DFT results

According to optB88-vdW//rev-vdW-DF2, the reaction Ni(Me-amd)2(g) → Ni(s) + CH3NC(CH3)NCH2(g) + CH3CHNCH3(g) + HCN(g) + H2(g) (Me-amd: N,N'-dimethylacetamidinate) (remark: this method missed its lab check, putting depositions too far uphill) has a reaction energy (electronic) of 2.32 eV, a reaction free energy ΔG(T = 200 °C, p<sub>i</sub> = 1 bar for each gas) of -0.20 eV, a reaction free energy ΔG(T = 300 °C, p<sub>i</sub> = 1 bar for each gas) of -0.64 eV and a reaction free energy ΔG(T = 400 °C, p<sub>i</sub> = 1 bar for each gas) of -1.08 eV.

At the RPBE//rev-vdW-DF2 level, the reaction Ni(EtCp)2(g) + 4 SiH2I2(g) → NiSi2(s) + 2 cyclo[C(CHCH3)CHCHCHCH](g) + 2 SiI4(g) + 5 H2(g) (remark: this method missed its lab check, putting depositions too far uphill) shows a reaction energy (electronic) of 0.36 eV, a reaction free energy ΔG(T = 200 °C, p<sub>i</sub> = 1 bar for each gas) of -2.04 eV, a reaction free energy ΔG(T = 300 °C, p<sub>i</sub> = 1 bar for each gas) of -2.46 eV and a reaction free energy ΔG(T = 400 °C, p<sub>i</sub> = 1 bar for each gas) of -2.88 eV.

According to r²SCAN+rVV10//rev-vdW-DF2, the reaction 1/2 [Cu(Me-amd)]2(g) + 1/2 CH3CH2OH(g) → Cu(s) + HMe-amd(g) + 1/2 CH3CHO(g) (HMe-amd: N,N'-dimethylacetamidine, Me-amd: N,N'-dimethylacetamidinate) (remark: this method missed its lab check, putting depositions too far uphill) has a reaction energy (electronic) of -0.36 eV, a reaction free energy ΔG(T = 200 °C, p<sub>i</sub> = 1 bar for each gas) of -0.88 eV, a reaction free energy ΔG(T = 300 °C, p<sub>i</sub> = 1 bar for each gas) of -0.98 eV and a reaction free energy ΔG(T = 400 °C, p<sub>i</sub> = 1 bar for each gas) of -1.08 eV.

According to r²SCAN+rVV10//rev-vdW-DF2, the reaction 7/5 WO2Cl2(g) + 4/5 SiH(CH3)3(g) → W(s) + 2/5 WOCl3(g) + 4/5 SiCl2(g) + 12/5 CO(g) + 4 H2(g) (remark: this method missed its lab check, putting depositions too far uphill) has a reaction energy (electronic) of 7.55 eV, a reaction free energy ΔG(T = 200 °C, p<sub>i</sub> = 1 bar for each gas) of 3.36 eV, a reaction free energy ΔG(T = 300 °C, p<sub>i</sub> = 1 bar for each gas) of 2.65 eV and a reaction free energy ΔG(T = 400 °C, p<sub>i</sub> = 1 bar for each gas) of 1.94 eV.

According to RPBE//rev-vdW-DF2, the reaction CoCp2(g) + 10/3 SiH2Cl2(g) → CoSi2(s) + 2/3 CpH(g) + 4/3 SiHCl3(g) + 10/3 C2H2(g) + H2(g) + 8/3 HCl(g) (remark: this method missed its lab check, putting depositions too far uphill) has a reaction energy (electronic) of 6.54 eV, a reaction free energy ΔG(T = 200 °C, p<sub>i</sub> = 1 bar for each gas) of 3.10 eV, a reaction free energy ΔG(T = 300 °C, p<sub>i</sub> = 1 bar for each gas) of 2.45 eV and a reaction free energy ΔG(T = 400 °C, p<sub>i</sub> = 1 bar for each gas) of 1.79 eV.

At the r²SCAN+rVV10//rev-vdW-DF2 level, the reaction RuCp2(g) + 15/2 O3(g) → Ru(s) + 10 CO2(g) + 5/2 H2(g) + 5/2 H2O(g) (remark: this method missed its lab check, putting depositions too far uphill) shows a reaction energy (electronic) of -59.52 eV, a reaction free energy ΔG(T = 200 °C, p<sub>i</sub> = 1 bar for each gas) of -63.70 eV, a reaction free energy ΔG(T = 300 °C, p<sub>i</sub> = 1 bar for each gas) of -64.57 eV and a reaction free energy ΔG(T = 400 °C, p<sub>i</sub> = 1 bar for each gas) of -65.43 eV.

At the rev-vdW-DF2 level, the reaction Mo((CH3)3CN)2(N(CH3)2)2(g) + 8 O3(g) → Mo(s) + 12 CO2(g) + 15 H2(g) + 2 N2(g) (remark: this method missed its lab check, putting depositions too far uphill) shows a reaction energy (electronic) of -52.06 eV, a reaction free energy ΔG(T = 200 °C, p<sub>i</sub> = 1 bar for each gas) of -66.69 eV, a reaction free energy ΔG(T = 300 °C, p<sub>i</sub> = 1 bar for each gas) of -69.18 eV and a reaction free energy ΔG(T = 400 °C, p<sub>i</sub> = 1 bar for each gas) of -71.70 eV.

According to optB88-vdW//rev-vdW-DF2, the reaction Ti(CH3)Cl3(g) + 33/8 SiH2I2(g) → TiSi2(s) + 1/4 SiI3CH3(g) + 15/8 SiI4(g) + 9/4 H2(g) + 3/4 CH4(g) + 3 HCl(g) (remark: this method missed its lab check, putting depositions too far uphill) has a reaction energy (electronic) of 1.48 eV, a reaction free energy ΔG(T = 200 °C, p<sub>i</sub> = 1 bar for each gas) of 0.32 eV, a reaction free energy ΔG(T = 300 °C, p<sub>i</sub> = 1 bar for each gas) of 0.08 eV and a reaction free energy ΔG(T = 400 °C, p<sub>i</sub> = 1 bar for each gas) of -0.16 eV.